Simulation summary

Formula & System & Theory & Remark & Lattice constant a [Å] & Lattice constant c [Å] \\
\hline
wurtzite GaN alloyed with Zn and Si at 16.7% and 16.7% of the cation sites, respectively & stress-free, one quasi-random Ga32Zn8Si8N48 cell & hybrid DFT (HSE06) & not checked against measurements & 3.157 & 5.131 \\